ordered Mg₀.₅Cd₀.₅SiAs₂ (I4̄, tetragonal), gap: own by Meep, on r2SCAN with the gap of VASP's r2SCAN -> mask ΔBF between two pitches 9.2 nm, contrast of the reticle's dense line/space pattern 93.0 %
CoVGe (Pnma, orthorhombic) by DFT-r2SCAN -> incompressibility 163 GPa
TiIn₂O₅ (Pnma, orthorhombic) by DFT-r2SCAN -> crystallographic density Dx 6.23 g cm⁻³, formation energy with respect to competing phases 0 meV/atom, atomization energy per atom 5.36 eV/atom [measured: density = 6.25 g/cm³ (measured density)]
MoY₃O₆ (R3̄, rhombohedral) by Boltzmann equation in r2SCAN+U (remark: without scattering by spins) -> κ_lat anisotropy (most conductive over least conductive direction) at T = 300 K calculated with r2SCAN+U 1.18, smallest principal value of the r2SCAN+U lattice thermal conductivity tensor at 300 K 13.85 W/(m·K), r2SCAN+U BTE lattice thermal conductivity κ_lat at 300 K, averaged over x, y and z 15.53 W/(m·K)
TiCu3Zn (Cmcm) by DFT-r2SCAN -> atomic volume 12.8 Å³ per atom
chalcopyrite-type SnZnSb₂ by DFT-r2SCAN -> atomic volume 31.6 Å³ per atom
InSr₃P₃ (Pnma, orthorhombic) by r2SCAN+rVV10 -> formation enthalpy -1.17 eV/atom
Ti₅ScZn₃Li₃O₁₆ (P2₁, monoclinic) by DFT-HSE06 -> atomic volume 10.6 Å³ per atom
MoNa₃O₄ (Pmn2₁, orthorhombic) by r2SCAN+U -> crystallographic density Dx 3.07 g cm⁻³, formation energy with respect to competing phases 60 meV/atom
ordered Rb₀.₈Na₀.₂NbO₃ (Pm, monoclinic) by r2SCANh, of the electrons alone, at long wavelengths -> refractive index anisotropy (Δn) 0.227, refraction index 2.099
BiAlTeO6 (P312) by DFT-r2SCAN -> incompressibility 156 GPa
MgOHF (Pnma, orthorhombic) by DFT-HSE06 -> theoretical minimum direct energy gap 6.84 eV, crystallographic density Dx 2.75 g cm⁻³, formation energy with respect to competing phases -5 meV/atom [measured: MgOHF (phase not stated): density = 2.743 g/cm³ (X-ray density, X-ray cell volume)]